Computed values

| Compound | System | Method | Remark | Hf-177 isotropic HFCC [MHz] | Axial part (A∥ − A_iso)/2 of the ¹⁷⁷Hf hyperfine tensor [MHz] |
|---|---|---|---|---|---|
| monoclinic HfO2 | point defect Ru_i, charge +2, spin 1, about Ci symmetry, nucleus: Hf with 7 O at 2.02 to 2.29 Å, 4.73 Å from the atom with the most spin, mean of 2 alike | PBEsol on HSE06 geometries | hardly checked against measurements for such a metal; the ground state is unsure; the isotropic part lacks core polarization | 4.56 | 0.70 |